{"formula": "Si", "case": "(Au_Si–Siᵢ) defect complex, spin state with total moment 1 μB for defect charge 0 and 0 μB for defect charge -1, metastable form of the defect at charge 0", "xc": "HSE06", "remark": "it has rearranged away from the named sites; one charge is never the lowest (negative U); such energies were too low in their lab check", "vertical photoluminescence energy for electron capture at charge 0 [eV]": 0.14, "vertical photoionisation energy for electron release from charge state -1 [eV]": 0.86, "vertical emission energy for radiative hole capture at charge state -1 [eV]": 0.28, "vertical excitation energy from the VBM to the defect level, initial charge state 0 [eV]": 1.00}
{"formula": "(110) face of In₀.₅Ga₀.₅As with no preadsorbed species", "case": "etch step (*AsH)(*Cl)GaCl2 → the surface without it + GaCl3(g) (GaCl3 leaving; once the site has reacted with 3 HCl), simulation cell of 1.46 nm²", "xc": "HSE06-D3(BJ)//r²SCAN+rVV10", "remark": "not checked against measurements; the alloy is an ordered stand-in", "ΔE_rxn (to separated products) [eV]": 1.79}
{"formula": "glassy GeO₂", "case": "reaction Ge-O + CH3OH → Ge-OCH3 + H-O of one molecule with one Ge-O bond, at the TS of a reactive Ge–O bond of 1.77 Å, one chosen for a low product, attacked Ge bound to 4 O, leaving O bound to 2 Ge, angle 111° to the bond", "xc": "r²SCAN+rVV10", "remark": "a learned potential made the glass; other bonds change too; the attacked bond doesn't fully break", "imaginary frequency ν‡ with the rest of the glass network frozen [cm-1]": 1136, "internuclear distance r between the attacked germanium and the leaving oxygen [Å]": 1.89, "r(Ge_attacked–O_molecule) [Å]": 1.88, "r(O_mol···H_transferred) [Å]": 1.23, "distance of the transferred hydrogen atom from the leaving oxygen atom [Å]": 1.23}
{"formula": "3C-SiC", "sg": "F-43m", "case": "Pt on Si's site, charge +2", "xc": "HSE06 (partly with r²SCAN force constants) + T-matrix", "remark": "not checked against measurements; the defect's scattering is probably a little low; a charged defect's resonance can depend on the cell's size; from a small supercell, whose images affect the defect strongly", "first (lowest) phonon-scattering resonance frequency, from phase shifts, whether sharp or broad [THz]": 3.4}
{"formula": "TiN/o-HfO₂/TiN stack in short circuit ((001)-oriented Pca2_1 film, Ti-terminated (111) electrodes)", "case": "8 cation planes thick, rock-salt TiN strained to fit the film, abrupt single-domain model, polarization counted from cubic fluorite, polarized from bottom to top, with one O moved from the film's outermost layer into the electrode at the top interface, one per 79 Å², neutral cell", "xc": "r²SCAN+rVV10", "remark": "not checked against measurements; an electrode reconstructed; the defect may be spread over several sites", "minimum vacancy–titanium separation after structural relaxation [Å]": 2.08, "minimum vacancy–oxygen separation after structural relaxation [Å]": 1.90, "minimum vacancy–nitrogen separation after structural relaxation [Å]": 1.78, "minimum vacancy–hafnium separation after structural relaxation [Å]": 1.76, "post-relaxation distance between the moved O and the closest Ti [Å]": 2.11, "post-relaxation distance between the moved O and the closest N [Å]": 2.92}
{"formula": "zb-ZnO (F-43m) (110) free-standing film of 10 cation layers", "case": "Miller indices referred to a 4.5 × 4.5 × 4.5 Å cell, 2×2 surface cell, 6 H₂O adsorbed per 58 Å² cell on each surface", "xc": "r²SCAN+rVV10", "remark": "not checked against measurements", "bond length averaged over cation layer 1 as counted from each of the two surfaces [Å]": 2.058, "bond length averaged over cation layer 2 as counted from each of the two surfaces [Å]": 1.967, "bond length averaged over cation layer 3 as counted from each of the two surfaces [Å]": 1.970, "bond length averaged over cation layer 4 as counted from each of the two surfaces [Å]": 1.967, "bond length averaged over cation layer 5 as counted from each of the two surfaces [Å]": 1.968}
{"formula": "solid Ga(hfac)(Me)2", "case": "molecular crystal, SG I41/a, 8 f.u./primitive cell, hypothetical packing from the In analog, disordered structure modeled as ordered", "xc": "r²SCAN+rVV10//rev-vdW-DF2", "remark": "the same calculation in rev-vdW-DF2 missed its lab check on differences between like compounds; melting and decomposition are ignored", "decimal logarithm of the saturated vapour pressure in Pa at -75 °C": -3.7, "decimal logarithm of the saturated vapour pressure in Pa at -25 °C": 0.4, "decimal logarithm of the saturated vapour pressure in Pa at 25 °C": 3.1, "sublimation temperature at 1 Torr vapor pressure [K]": 278}
{"formula": "single Co adatom on Ta(110) with 0.25 ML Ga substituted into the top layer", "xc": "transition-state theory on r²SCAN+rVV10", "remark": "not checked against measurements; the added element's arrangement is assumed; the prefactor is assumed, and may be tenfold off", "adatom-surface atom exchange rate per path at 25 °C [s⁻¹]": 0.19, "adatom-surface atom exchange rate per path at 100 °C [s⁻¹]": 100, "adatom-surface atom exchange rate per path at 250 °C [s⁻¹]": 130000, "adatom-surface atom exchange rate per path at 400 °C [s⁻¹]": 6.8e+06}
{"formula": "a-InGaZnO (In:Ga:Zn = 2:1:2)", "case": "H atom (neighbours In at 1.85 Å (which has 4 O), In at 2.00 Å (5 O); nearest O at 2.48 and 2.65 Å) at an O vacancy holding two H (charge 0; as two H on metals; the missing O was bonded to 1 In, 1 Ga and 1 Zn; nearest metals Ga at 1.7 Å, Zn at 2.1 Å, In at 2.2 Å, Zn at 3.4 Å and Ga at 3.5 Å)", "xc": "LAK on r²SCAN geometries", "remark": "such values missed their lab check, which had only other elements; a learned potential made the glass", "electric quadrupole coupling constant C_Q of the ²H nucleus [MHz]": 0.063, "EFG asymmetry parameter η": 0.15}
{"formula": "monoclinic ZrO₂", "case": "(Ga_Zr–Ge_Zr) defect complex, in the q = -1 charge state", "xc": "r²SCAN", "remark": "such values missed their lab check, which had only other elements", "initial-state Zr 3d core-level binding energy shift relative to the pristine crystal for an atom 3.0 Å from the defect center [eV]": -0.33, "initial-state Zr 3d core-level binding energy shift relative to the pristine crystal for an atom 3.9 Å from the defect center [eV]": -0.36, "initial-state Zr 3d core-level binding energy shift relative to the pristine crystal for an atom 4.2 Å from the defect center [eV]": -0.17, "initial-state Zr 3d core-level binding energy shift relative to the pristine crystal for an atom 5.5 Å from the defect center [eV]": -0.31}
{"formula": "GaN:Mg,W (12.5 and 4.17 cat%, respectively), layered hexagonal structure with the layers fixed flat", "case": "fully relaxed, single Ga₄₀Mg₆W₂N₄₈ SQS", "xc": "r²SCAN+rVV10", "remark": "not checked against measurements", "a lattice parameter [Å]": 3.342, "unit-cell dimension along the c axis [Å]": 4.641}
{"formula": "N incorporated interstitially just under the mixed Al–Ru termination of RuAl(110)", "case": "1.3 N atoms/nm², lowest-energy site within 2.15 Å below the surface", "xc": "BEEF-vdW on rescaled rev-vdW-DF2 geometries", "remark": "the same calculation in rev-vdW-DF2 missed its lab check on pure metals", "E_abs(N) vs. NH₃(g) − 3/2 H₂(g) (exothermic if < 0) [eV]": 1.50, "relative energy vs. surface N [eV]": 1.38}
{"formula": "hydroxylated α-Al2O3(0001), with 15.3 bridging OH per nm²", "case": "band of the skeletal bend at C bonded to O and Ru (mixed with the skeletal bend at Ru bonded to six C and O; the 2nd highest in wavenumber of 3 such; 2 modes per cell) at the reacting site after the step Ru(dmbd)(CO)3 → Ru(dmbd)(CO)2* + CO (dmbd = 2,3-dimethylbutadiene), 1.4 nm² cell", "xc": "r²SCAN+rVV10", "remark": "such values missed their lab check in r2SCAN+rVV10; the product may have lower forms; less sure, as it couples to atoms that were held", "intensity-weighted band center in the harmonic approximation [cm-1]": 520}
{"formula": "unfunctionalized AlN(101̄0)", "case": "ordered monolayer of the phosphonic acid C7H9O3P (R-PO(OH)2 → RPO3H* + H*, R = benzyl, H* on a surface anion), coverage 3.24 molecules nm⁻², 1 per surface cell", "xc": "rev-vdW-DF2", "remark": "this kind of calculation missed its lab check; protons moved, so the layer isn't quite the equation's product", "monolayer height, measured from the uncoated surface's highest atom to the molecules' highest atom with H omitted [Å]": 6.6}
{"formula": "the reaction Al(Cp)* → Al* + (Cp)* on Al-terminated D023-ZrAl3(110)", "xc": "r²SCAN+rVV10//rev-vdW-DF2", "remark": "this method puts whole depositions too far uphill", "reaction energy for separately adsorbed reactants and products [eV]": 0.01}
{"formula": "a-InGaZnO (In:Ga:Zn = 1:2:1)", "case": "Ga atom (bonded to 4 O; 3.68 Å from the defect) at an O vacancy holding one H (charge -1; as H on metal; the missing O was bonded to 1 In, 1 Ga and 1 Zn; nearest metals Zn at 1.7 Å, Ga at 1.9 Å, In at 2.6 Å, Ga at 3.0 Å and Ga at 3.4 Å)", "xc": "LAK on r²SCAN geometries", "remark": "such values missed their lab check; a learned potential made the glass; it may ionize in a larger cell; metals trap two of the electrons, and in HSE06 such forms are almost never as stable as charge +1", "gallium-71 quadrupolar coupling C_Q [MHz]": 15.9}
{"formula": "a-InGaZnO (In:Ga:Zn = 2:3:1)", "case": "Ga atom (bonded to 5 O; 3.96 Å from the defect) at an O vacancy holding one H (charge -1; as H on metal; the missing O was bonded to 2 In, 1 Ga and 1 Zn; nearest metals In at 1.7 Å, Zn at 2.2 Å, Ga at 2.3 Å, In at 3.1 Å and Ga at 3.4 Å)", "xc": "HSE06 on r²SCAN geometries", "remark": "such values missed their lab check; a learned potential made the glass; it may ionize in a larger cell; metals trap two of the electrons, and in HSE06 such forms are almost never as stable as charge +1", "gallium-71 quadrupolar coupling C_Q [MHz]": -10.5}
{"formula": "gas-phase protolysis MoH2(EtCp)2 + CH3OH → MoH2(CH3O)(EtCp) + EtCpH", "case": "EtCpH: 1-ethylcyclopentadiene", "xc": "r²SCAN-D4//ωB97X-D3(BJ)", "remark": "the same calculation in ωB97M-V missed its lab check on transition metals' reaction enthalpies", "enthalpy change from reactants to products at 298 K [kJ mol⁻¹]": 128.6}
{"formula": "SnF4(001)", "case": "reaction Sn(Me2amd)2* + 2 F* → Sn vacancy + SnF2(Me2amd)2(g) (Me2amd = N,N'-dimethylacetamidinate) at a top Sn atom (originally bonded to 6 F), 1.65 nm² cell", "xc": "RPBE//r²SCAN+rVV10", "remark": "not checked against measurements", "E_des(etch product) [eV]": 1.12}
{"formula": "rutile SnO₂", "case": "Sc_Sn center, charge +1, spin 1, about C2v symmetry, nucleus: O with 2 Sn at 2.06 Å and 1 Sc at 2.08 Å, 2.9 Å from the atom with the most spin, mean of 2 alike", "xc": "r²SCAN on HSE06 geometries", "nuclear quadrupole coupling constant of ¹⁷O [MHz]": 4.37, "Voronoi atomic spin population ρ [electrons]": 0.066}
{"formula": "OH⁻-induced splitting of Si(OSiH₃)₂F-OSiH₃ (SiO₂ model cluster) at its Si–O bond under aqueous conditions", "case": "3 extra explicit H2O, [etchant] = 1 M, associative pathway", "xc": "PBE0-D3(BJ)/SMD//B3LYP-D4", "remark": "this method missed its lab check; no saddle was found, so a constrained structure stands in for it", "Gibbs free energy of the first transition state (Si-O bond formation) relative to the separated reactants at 25 °C [kJ mol⁻¹]": 44.5}
{"formula": "amorphous La2Si2O7", "case": "reaction Si-O + NH3 → Si-NH2 + H-O of one molecule with one Si-O bond, at one 1.62 Å bond picked for a low transition state, with the attacked Si bonded to 4 O, and the leaving O to 1 Si and 2 La at angles of 85° and 125° to the bond", "xc": "r²SCAN+rVV10", "remark": "not checked against measurements; a learned potential made the glass; other bonds change too; the search is unsure in glasses with a metal", "pre-reaction complex (PRC) formation energy from the free gas molecule and the empty glass host [eV]": -1.14}
{"formula": "reaction Cu(P(CH3)3)(acac)* → Cu(P(CH3)3)* + acac* on Al-terminated θ-CuAl2(001) precovered with 2.7 CH3CH(CH2)CH3 per nm²", "case": "1.83 nm² cell, acac: acetylacetonate", "xc": "harmonic transition-state theory on optB88-vdW//rev-vdW-DF2", "remark": "the same calculation in rev-vdW-DF2 missed its lab check on clean surfaces' barriers; the surface itself rearranges; a bond is so stretched that an adsorbate may be little more than its pieces; the layer rearranges into a higher form than its reference, and a lower one may exist; an adsorbed state may be short-lived; it may split as it lands; the search may have missed a lower arrangement of the layer; no saddle, as the path falls straight to the products; may be too fast, as any rise to the separated fragments isn't counted", "log10 of the forward rate constant in s⁻¹ at 200 °C": 11.6, "log10 of the forward rate constant in s⁻¹ at 300 °C": 11.8, "log10 of the forward rate constant in s⁻¹ at 400 °C": 11.9}
{"formula": "polar orthorhombic HfO₂ (No. 29) with 3.12% of the anions replaced by C and 3.12% of the O sites vacant to balance charge", "case": "σ = 0, Hf₃₂C₂O₆₀ supercell", "xc": "r²SCAN+rVV10", "remark": "not checked against measurements", "one third of the trace of the optical dielectric tensor": 5.31}
{"formula": "amorphous In-Zn mixed oxide with a molar In-to-Zn ratio of 1:3", "case": "O atom (bonded to 1 In and 2 Zn; to 1 In and 3 Zn without the defect; 2.91 Å from the defect) at interstitial H (charge -1; as a hydroxyl; nearest metals Zn at 2.2 Å, Zn at 2.4 Å, Zn at 2.5 Å, Zn at 2.5 Å and Zn at 2.6 Å)", "xc": "r²SCAN", "remark": "not checked against measurements; a learned potential made the glass; it may ionize in a larger cell; metals trap two of the electrons, and in HSE06 such forms are almost never as stable as charge +1; without the cell's charged background, about 0.2 eV higher per unit of positive charge; with the core hole its sign may differ", "initial-state contribution to the O 1s binding energy shift from the average over O atoms in the defect-free film [eV]": -0.25, "defect-induced initial-state shift in the O 1s binding energy of the same atom [eV]": -0.70}
{"formula": "amorphous In-Ga-Zn oxide (In:Ga:Zn = 4:2:3)", "case": "O atom (bonded to 3 In; 3.67 Å from the defect) at an O vacancy holding one H (charge -1; as H on metal; the missing O was bonded to 3 In and 1 Zn; nearest metals In at 2.0 Å, In at 2.0 Å, Zn at 2.3 Å, In at 2.7 Å and Zn at 3.2 Å)", "xc": "r²SCAN", "remark": "not checked against measurements; a learned potential made the glass; it may ionize in a larger cell; metals trap two of the electrons, and in HSE06 such forms are almost never as stable as charge +1; without the cell's charged background, about 0.2 eV higher per unit of positive charge; with the core hole its sign may differ", "initial-state contribution to the O 1s binding energy shift from the average over O atoms in the defect-free film [eV]": -0.37, "defect-induced initial-state shift in the O 1s binding energy of the same atom [eV]": -0.20}
{"formula": "the gas-phase abstraction IrCl(CO)3 + SiCl3 → Ir(CO)3 + SiCl4", "xc": "ωB97X-D3(BJ)", "distance between the Ir and Cl atoms of the reacting bond in the first reactant [Å]": 2.33, "MBO of the reacting Ir–Cl bond in reactant 1": 0.75, "net charge on the Ir atom in reactant 1 by Hirshfeld partitioning [e]": 0.00}
{"formula": "atomic N on H/Ge(111) with a single H bonded to each top Ge atom", "case": "coverage of 0.80 × 10¹⁴ cm⁻²", "xc": "r²SCAN+rVV10", "remark": "at best metastable, as a reacted form is lower in r2SCAN+rVV10; a bond of the surface opens", "shortest adsorbate–surface N–Ge distance [Å]": 1.81}
{"formula": "amorphous Ga-Zn mixed oxide with a molar Ga-to-Zn ratio of 1:1", "case": "O atom (bonded to 4 Zn at 1.91 to 2.05 Å), defect-free quenched configuration #7", "xc": "HSE06 on r²SCAN geometries", "remark": "such values missed their lab check; a learned potential made the glass", "oxygen-17 quadrupolar coupling C_Q [MHz]": 2.23}
{"formula": "IrO2", "sg": "P42/mnm", "case": "Ar trapped at a vacancy of Ir, Ar next to 6 O", "xc": "r²SCAN", "shortest Ar-O interatomic distance [Å]": 2.18, "d(Ar–V_Ir) with the vacancy at the nearest ideal Ir site [Å]": 0.52}
{"formula": "gaseous SiHBr3", "case": "name: tribromosilane", "xc": "binary-encounter-Bethe (BEB) theory on G0W0 levels//ωB97X-D3(BJ)", "remark": "not checked against measurements", "total ionization cross section at an incident electron energy of 12 eV [Å²]": 0.473, "total ionization cross section at an incident electron energy of 15 eV [Å²]": 3.02, "total ionization cross section at an incident electron energy of 20 eV [Å²]": 7.20, "total ionization cross section at an incident electron energy of 30 eV [Å²]": 12.3, "total ionization cross section at an incident electron energy of 50 eV [Å²]": 15.6, "total ionization cross section at an incident electron energy of 70 eV [Å²]": 15.7}
{"formula": "ZnSe", "case": "interstitial sodium (Naᵢ) diffusion, path: the lowest for long-range travel, charge +1", "xc": "PBEsol", "remark": "not checked against measurements", "diffusion barrier [eV]": 0.90, "migration volume (positive if pressure raises the barrier) [Å^3]": 5.9, "rate of change of the diffusion barrier with equibiaxial tensile strain in the (001) plane [meV/%]": -19, "minimum strain derivative of the migration barrier over orientations, uniaxial stress along [110] (tensile strain positive) [meV/%]": -32, "max. dE_m/dε over orientations (uniaxial stress ∥ [110], tensile ε > 0) [meV/%]": 13}